| crystal | space group | case | experiment | functional | result |
|---|---|---|---|---|---|
| CdZn3SeTeS2 | Pmm2 | - | - | HSE | calculated smallest direct gap 1.744 eV; Voigt–Reuss–Hill shear modulus 25.80 GPa; VRH Young's modulus 67.66 GPa; VRH Poisson's ratio 0.311; speed of sound (longitudinal, polycrystalline) 4.355 km s⁻¹; polycrystalline transverse sound velocity 2.280 km s⁻¹ |
| BeAg2TiSe4 | I-42m, No. 121 | - | - | DD-RSH-CAM | calculated smallest direct gap 2.324 eV |
| Ca2TeF2 | I4/mmm | on the lattice of Sr2TeF2 | - | N12-SX | calculated smallest direct gap 2.863 eV |
| RbAgH2Br4 | I222, No. 23 | - | - | MN12-SX | calculated smallest direct gap 3.842 eV |
| Rb4Li2BiSb | Amm2, No. 38 | - | - | HSE | calculated smallest direct gap 1.210 eV |
| SnSi3 | P-4m2 | at 0.5 GPa | - | HSE12 | calculated smallest direct gap 1.241 eV |
| InAl4Sb5 | I-4, No. 82 | - | - | HLE17 | calculated smallest direct gap 1.215 eV |
| K2Li2ThS4 | C2/m, No. 12 | - | - | DD-r2SCANH | calculated smallest direct gap 4.466 eV |
| PtS2 | P63mc | +0.8% biaxial strain in the (0001) plane | - | LDA | calculated smallest direct gap 0.878 eV |
| 1T-SnSe2 | P-3m1 | +3% shear strain between [11-20] and [1-100] | unstrained SnSe2 (CdI2 type (C6), P-3m1): smallest direct gap = 1.62 eV (direct transition, optical absorption) | DD-r2SCANH | calculated smallest direct gap 2.110 eV |
| InAl3Ga3P4Sb3 | Cm, No. 8 | -1.5% biaxial strain parallel to (001) | - | HSE | calculated smallest direct gap 0.920 eV; strain energy 4.535 meV/atom; average in-plane stress (σxx + σyy)/2 (tensile > 0) -2.006 GPa |
| Al3Ga2Sb2As3 | Cm, No. 8 | +1% biaxial strain parallel to (001) | - | HISS | calculated smallest direct gap 1.911 eV; strain energy 2.101 meV/atom; average in-plane stress (σxx + σyy)/2 (tensile > 0) 1.337 GPa |